First-principles data

We ran RPBE at r2SCAN's lattice on substitutional N on the O site (N_O) in indium gallium zinc oxide (InGaZnO4) [P2/m] (row-ordered Ga/Zn, charge state -1, Cs symmetry) and found that its average distance between the defect N atom and 2 neighboring Ga atoms is 1.871 angstrom.